Calculated properties

GaMe3 adsorbed on Si(100)-(2×1), with one OH and one H on each dimer, and every OH on the same side of the row, undissociated, 0.85 molecules/nm² by RPA@PBEsol//r2SCAN+rVV10 (remark: not checked against measurements) → E_ads (negative for stable adsorption) -0.72 eV
SiMe3(OEt) adsorbed on amorphous SiO2 with 4.1 OH per nm², undissociated, 0.69 molecules/nm² by r2SCAN+rVV10 (remark: this method missed its lab check; one small patch, and a learned potential made the glass; the surface is metastable, as it has a lower form) → E_ads (negative for stable adsorption) -1.01 eV
H2Se on hydroxylated monoclinic HfO2(-111) with 2.3 terminal and 2.3 bridging OH per nm², undissociated, 0.76 molecules/nm² by HSE06-D3//r2SCAN+rVV10 (remark: not checked against measurements; at best metastable, as a reacted form is lower in r2SCAN+rVV10) → E_ads (negative for stable adsorption) -0.82 eV
Ti(OMe)4 adsorbed on bare α-Al2O3(0001), undissociated, 0.73 molecules/nm² by RPBE-D3//r2SCAN+rVV10 (remark: not checked against measurements; counts from the monomer, though the vapour can be largely dimers) → E_ads (negative for stable adsorption) -4.60 eV